We ran PBE on Co3ZnF8 (P2/m) (+3% uniaxial strain along [010], other dimensions held) and found that its average nearest-neighbour interatomic distance is 2.039 Å, its smallest first-neighbour distance of fluorine is 2.031 Å and its largest F–ligand distance in the first coordination shell is 2.122 Å.